DFT results

At the r²SCAN with spin-orbit coupling level, LaCoAl4 (space group Pmma) shows a r²SCAN bandgap Eg with SOC of 0.00 eV.
At the r²SCAN with spin-orbit coupling level, Co1 Sn1 Zr1 (space group P6̄2m) (spins: c) shows a r²SCAN bandgap Eg with SOC of 0.00 eV.